Q: What does r2SCAN meta-GGA give for monoclinic HfLu3Pd4 (Cm)?
A: The shortest Lu–X distance (X in the first shell) is 2.764 Å and the longest Lu–X distance (X = first-shell neighbor) is 2.987 Å.

Task: estimate the HSE06 hybrid DFT result for Lu2Ti2O7 (C2/m).
Answer: shortest Lu–X distance (X in the first shell) 2.171 Å and longest Lu–X distance (X = first-shell neighbor) 2.257 Å

Q: What does r2SCAN meta-GGA give for monoclinic fergusonite lutetium orthoniobate?
A: The shortest Lu–X distance (X in the first shell) is 2.268 Å and the longest Lu–X distance (X = first-shell neighbor) is 2.375 Å.

Task: estimate the HSE06 hybrid DFT result for LuTaS4 (C2/c).
Answer: shortest Lu–X distance (X in the first shell) 2.681 Å and longest Lu–X distance (X = first-shell neighbor) 2.869 Å